DFT results

Formula & Case & Method & Remark & Electron barrier height for polarization directed away from the interface [eV] & Conduction-band offset from the electrode Fermi level (P toward the interface) [eV] & Hole barrier Φ$_h$ at the interface with negative bound polarization charge [eV] & Hole barrier height for polarization directed toward the interface [eV] \\
\hline
tetragonal (P4mm) PbTiO$_3$(001) sandwiched between short-circuited Pt(001) electrodes & 17 cation planes thick, ending in PbO, fcc Pt strained to fit the film, abrupt single-domain model, with Sr in place of all the outermost cations at its top interface, polarized toward the top interface & RPBE on r²SCAN+rVV10 geometries & the same calculation in HSE06 missed its lab check; carriers spilled into the film in r2SCAN+rVV10, so barriers and fields reflect a pinned band edge, not the interface & 0.99 & -0.30 & 0.73 & 2.02 \\
a shorted capacitor of polar (Pca21) Hf0.5Zr0.5O2 (001) between W(110) electrodes & 8 cation planes thick, ordered alloy, bcc W strained to fit the film, single domain, polarization counted from cubic fluorite, with Si in place of all the outermost cations at its top interface, polarized away from the top interface & PBEsol with a finer k-mesh on r²SCAN+rVV10 geometries & the same calculation in HSE06 missed its lab check; an interface reacted & 1.47 & 1.75 & 2.64 & 2.37 \\
(0001)-oriented wurtzite GaN between short-circuited carbon-terminated TiC(111) electrodes & B1-phase TiC strained in plane to the film's lattice parameters, 8 cation layers in the film, monodomain & PBEsol on r²SCAN+rVV10 geometries & the same calculation in HSE06 missed its lab check; an interface reacted; a band edge is near the Fermi level in r2SCAN+rVV10, so carriers may spill into the film; in GaN, electron barriers came out too high and hole barriers too low & 0.10 & 1.60 & 1.78 & 0.27 \\
(0001)-oriented wurtzite Al$_{0.75}$Sc$_{0.25}$N between short-circuited silicon-terminated NiSi$_2$(111) electrodes & 8 cation planes thick, ordered alloy with zigzag chains of the rarer cation, fluorite-type NiSi2 strained to fit the film, abrupt single-domain model & HSE06 band edges on the r²SCAN+rVV10 line-up & this method missed its lab check & 2.51 & 2.44 & 2.46 & 2.54 \\
metal-ferroelectric-metal stack of (001)-oriented Pca2_1 Hf$_{0.5}$Zr$_{0.5}$O$_2$ and Ta(001) electrodes at zero bias & t$_{FE}$ = 8 cation layers, cation-ordered, Ta (bcc) strained to the FE, abrupt interfaces, single domain, P referenced to Fm-3m fluorite & RPBE on r²SCAN+rVV10 geometries & the same calculation in HSE06 missed its lab check & 1.19 & 0.89 & 2.95 & 3.25 \\
a shorted capacitor of wurtzite AlN (0001) between NiAl(110) electrodes & 8 cation planes thick, CsCl-type NiAl strained to fit the film, abrupt single-domain model & r²SCAN+rVV10 & the same calculation in HSE06 missed its lab check; the electrode is strained by up to 6.0% & 2.31 & 2.78 & 2.64 & 2.16 \\
(0001)-oriented wurtzite Al$_{0.67}$Sc$_{0.33}$N between shorted (110)-oriented molybdenum electrodes & 8 cation planes thick, ordered alloy with zigzag chains of the rarer cation, bcc Mo strained to fit the film, abrupt single-domain model, with 1 N added for each outermost cation at its top interface, polarized away from the top interface & TASK on r²SCAN+rVV10 geometries & the same calculation in HSE06 missed its lab check; an electrode reconstructed & 2.61 & 1.68 & 1.19 & 2.11 \\
a shorted capacitor of tetragonal (P4mm) BaTiO3 (001) between SrO-ended SrRuO3(001) electrodes & 17 cation planes thick, ending in TiO2, cubic perovskite SrRuO3 strained to fit the film, abrupt single-domain model, with Hf in place of all the outermost cations at its top interface, polarized away from the top interface & RPBE on r²SCAN+rVV10 geometries & the same calculation in HSE06 missed its lab check; a band edge may be pinned at the Fermi level & 0.81 & 0.19 & 1.09 & 1.70 \\
shorted metal-ferroelectric-metal structure of Pca2_1 Hf$_{0.5}$Zr$_{0.5}$O$_2$(111) with Ru(0001) as top and bottom electrodes & 8-cation-layer ordered-alloy film, hcp Ru coherently strained to it, single domain, atomically abrupt interfaces, cubic fluorite as the polarization reference & HSE06 band edges on the r²SCAN+rVV10 line-up & this method missed its lab check & 2.25 & 2.47 & 3.50 & 3.27 \\
(0001)-oriented wurtzite Al$_{0.67}$Sc$_{0.33}$N between short-circuited silicon-terminated NiSi$_2$(111) electrodes & 8 cation planes thick, ordered alloy with zigzag chains of the rarer cation, fluorite-type NiSi2 strained to fit the film, abrupt single-domain model & HSE06 band edges on the r²SCAN+rVV10 line-up & this method missed its lab check & 1.56 & 1.69 & 2.65 & 2.52 \\
(0001)-oriented wurtzite Al$_{0.67}$Sc$_{0.33}$N between shorted (111)-oriented palladium electrodes & single-domain film of 8 cation layers, minority cations ordered in zigzag chains, sharp interfaces, fcc Pd electrodes strained to the film lattice & spin-polarized r²SCAN+rVV10 on geometries relaxed without spin & the same calculation in HSE06 missed its lab check & 2.02 & 1.75 & 1.21 & 1.48 \\
short-circuited metal-ferroelectric-metal stack of orthorhombic Pca2_1 HfO$_2$(001) with VO$_2$-terminated SrVO$_3$(001) on both sides & 8 cation planes thick, cubic perovskite SrVO3 strained to fit the film, abrupt single-domain model, polarization counted from cubic fluorite & RPBE on r²SCAN+rVV10 geometries & the same calculation in HSE06 missed its lab check; the electrode is strained by up to 7.2%; an electrode reconstructed; sensitive to spin & 2.32 & 2.90 & 2.28 & 1.70 \\
(0001)-oriented wurtzite ZnO between short-circuited nitrogen-terminated TaN(111) electrodes & 8 cation layers, mismatch taken up by straining the rock-salt TaN, abrupt interfaces, no domain walls & PBEsol on r²SCAN+rVV10 geometries & the same calculation in HSE06 missed its lab check; an electrode reconstructed; sensitive to the k-mesh; carriers spilled into the film in r2SCAN+rVV10, so barriers and fields reflect a pinned band edge, not the interface & -0.97 & -0.39 & 1.68 & 1.10 \\
(0001)-oriented wurtzite AlN between shorted (110)-oriented iridium electrodes & thickness = 8 cation planes, misfit strain applied to the fcc Ir electrodes, abrupt interfaces and a single domain assumed & LDA on r²SCAN+rVV10 geometries & the same calculation in HSE06 missed its lab check & 2.91 & 2.42 & 1.40 & 1.88 \\
FE PbTiO$_3$ (tetragonal, P4mm, (001) orientation) between the Ir-terminated faces of two IrAl(001) electrodes shorted together & 16 cation planes thick, ending in TiO2 below and PbO above, CsCl-type IrAl strained to fit the film, abrupt single-domain model, polarized toward the top interface & r²SCAN+rVV10 & the same calculation in HSE06 missed its lab check; the electrode is strained by up to 8.3% & 0.78 & 0.76 & 1.26 & 1.28 \\
shorted metal-ferroelectric-metal structure of Pca2_1 Hf$_{0.5}$Zr$_{0.5}$O$_2$(001) with Au(111) as top and bottom electrodes & monodomain ordered-alloy ferroelectric 8 cation layers thick, fcc Au constrained to its in-plane lattice, abrupt interfaces, polarization with respect to Fm-3m fluorite & HSE06 band edges on the r²SCAN+rVV10 line-up & this method missed its lab check; an electrode reconstructed & 3.30 & 3.28 & 2.53 & 2.55 \\
tetragonal (P4mm) BaTiO$_3$(001) sandwiched between short-circuited Pt(001) electrodes & 16 cation planes thick, ending in TiO2 below and BaO above, fcc Pt strained to fit the film, abrupt single-domain model, polarized toward the top interface & LDA on r²SCAN+rVV10 geometries & the same calculation in HSE06 missed its lab check & 0.30 & 0.77 & 1.49 & 1.01 \\
shorted metal-ferroelectric-metal structure of Pca2_1 Hf$_{0.5}$Zr$_{0.5}$O$_2$(001) with Mo(110) as top and bottom electrodes & abrupt-interface single-domain slab with 8 cation planes, ordered cation arrangement, film lattice imposed in plane on bcc Mo, zero of polarization at cubic fluorite, 1/2 O inserted at the top interface per topmost cation, P toward the bottom electrode & PBEsol on r²SCAN+rVV10 geometries & the same calculation in HSE06 missed its lab check & 1.18 & 1.16 & 2.85 & 2.88 \\
(0001)-oriented wurtzite Al$_{0.67}$Sc$_{0.33}$N between shorted (111)-oriented platinum electrodes & single-domain film of 10 cation layers, minority cations ordered in zigzag chains, sharp interfaces, fcc Pt electrodes strained to the film lattice & r²SCAN+rVV10 & the same calculation in HSE06 missed its lab check & 1.88 & 2.20 & 1.45 & 1.13 \\
short-circuited thin-film capacitor of (001)-oriented P4mm PbZr$_{0.5}$Ti$_{0.5}$O$_3$ contacted by the SrO planes of two SrNbO$_3$(001) electrodes & 17 cation planes thick, ending in (Zr,Ti)O2, ordered alloy, cubic perovskite SrNbO3 strained to fit the film, abrupt single-domain model & TASK on r²SCAN+rVV10 geometries & the same calculation in HSE06 missed its lab check; sensitive to the k-mesh; carriers spilled into the film in r2SCAN+rVV10, so barriers and fields reflect a pinned band edge, not the interface & 0.51 & -0.49 & 2.91 & 3.91 \\
a shorted capacitor of wurtzite Zn0.67Mg0.33O (0001) between Nb-ended NbN(111) electrodes & 8 cation planes thick, ordered alloy with zigzag chains of the rarer cation, rock-salt NbN strained to fit the film, single domain & r²SCAN+rVV10 & the same calculation in HSE06 missed its lab check; an interface reacted; carriers spilled into the film in r2SCAN+rVV10, so barriers and fields reflect a pinned band edge, not the interface & -0.03 & -0.77 & 2.20 & 2.94 \\
a shorted capacitor of polar (Pca21) Hf0.5Zr0.5O2 (001) between Ag(111) electrodes & 8 cation planes thick, ordered alloy, fcc Ag strained to fit the film, abrupt single-domain model, polarization counted from cubic fluorite & HSE06 band edges on the r²SCAN+rVV10 line-up & this method missed its lab check & 2.27 & 2.50 & 3.50 & 3.27 \\
a shorted capacitor of tetragonal (P4mm) BaTiO3 (001) between Co-ended CoAl(001) electrodes & 17 cation planes thick, ending in TiO2, CsCl-type CoAl strained to fit the film, abrupt single-domain model & r²SCAN+rVV10 & the same calculation in HSE06 missed its lab check; carriers spilled into the film in r2SCAN+rVV10, so barriers and fields reflect a pinned band edge, not the interface & 0.54 & -0.06 & 1.67 & 2.27 \\
(001)-oriented polar orthorhombic Hf$_{0.5}$Zr$_{0.5}$O$_2$ film (space group Pca2_1) between two short-circuited RhAl(110) electrodes & single-domain ordered-alloy film of 8 cation layers, abrupt interfaces, CsCl-type RhAl coherently strained to the film, cubic fluorite as the polarization reference & r²SCAN+rVV10 & the same calculation in HSE06 missed its lab check & 1.62 & 2.04 & 3.00 & 2.58 \\